DFT (r2SCAN) predicts that Mg2ZrCu9 [R-3m] has a Drude plasma energy ħΩ_p of 4.22 eV, a square root of the mean-square Fermi velocity of 4.14 ×10⁵ m/s, a bulk resistivity × electron mean free path of 12.7 ×10⁻¹⁶ Ω m², a minimum plasma energy ħω_p of 4.07 eV, a plasma frequency along the direction where it is highest of 4.49 eV and a ρλ along the most favorable axis of 10.8 ×10⁻¹⁶ Ω m².

DFT (r2SCAN) gives CaLaAgSi3 [Fmmm, orthorhombic] a Drude plasma energy ħΩ_p of 3.04 eV, a square root of the mean-square Fermi velocity of 4.38 ×10⁵ m/s, a bulk resistivity × electron mean free path of 24.8 ×10⁻¹⁶ Ω m², a minimum plasma energy ħω_p of 2.24 eV, a plasma frequency along the direction where it is highest of 3.56 eV and a ρλ along the most favorable axis of 18.4 ×10⁻¹⁶ Ω m².

DFT (r2SCAN) predicts that Ca2VPt3Si4 [P-4m2, tetragonal] has a Drude plasma energy ħΩ_p of 2.06 eV, a square root of the mean-square Fermi velocity of 2.45 ×10⁵ m/s, a bulk resistivity × electron mean free path of 30.6 ×10⁻¹⁶ Ω m², a minimum plasma energy ħω_p of 1.31 eV, a plasma frequency along the direction where it is highest of 2.35 eV and a ρλ along the most favorable axis of 23.8 ×10⁻¹⁶ Ω m².

DFT (r2SCAN) predicts that AgSn5 [Cmmm, orthorhombic] has a Drude plasma energy ħΩ_p of 7.84 eV, a square root of the mean-square Fermi velocity of 11.4 ×10⁵ m/s, a bulk resistivity × electron mean free path of 9.59 ×10⁻¹⁶ Ω m², a minimum plasma energy ħω_p of 6.75 eV, a plasma frequency along the direction where it is highest of 9.20 eV and a ρλ along the most favorable axis of 7.23 ×10⁻¹⁶ Ω m².